clean (110) surface of tungsten, B atom (in BCl; bonded to Cl, and to 4 W of the surface) of reacted BCl3 (split into BCl (on W) and 2 × Cl (on W)), coverage 0.88 per nm² / r2SCAN+rVV10 (remark: other products may be lower) / r(B-Cl): 1.78 Å / distance from B to the nearest surface W atom: 2.20 Å / max. B-W bond length (adsorbate-substrate): 2.54 Å / height above the topmost non-hydrogen atom of the adsorbate-free surface: 1.5 Å
germanium (100) surface (2×1) whose dimers each carry one hydrogen atom and one OH group, with all the groups on the same side of the row, B atom (in BCl2; bonded to 2 Cl, and to O of the surface) of the adsorbed product of the step O-H* + BCl3 → O-BCl2* + HCl, coverage 0.78 per nm² / r2SCAN+rVV10 (remark: the product may have lower forms) / r(B-Cl): 1.77 Å / adsorbate–surface B–O bond length: 1.32 Å / height above the topmost non-hydrogen atom of the adsorbate-free surface: 0.7 Å
OH-terminated amorphous SiO2 (4.1 OH nm⁻²), B atom (in BCl; bonded to Cl, and to 2 O of the surface) of the adsorbed product of the step O-H* + O-BCl2* → (O)2BCl* + HCl (earlier: BCl3 binds at O-H and loses Cl as HCl), coverage 0.69 per nm² / r2SCAN+rVV10 (remark: one small patch, and a learned potential made the glass; the surface is metastable, as it has a lower form; the product may have lower forms) / r(B-Cl): 1.76 Å / distance from B to the nearest surface O atom: 1.34 Å / max. B-O bond length (adsorbate-substrate): 1.35 Å / height above the topmost non-hydrogen atom of the adsorbate-free surface: 0.2 Å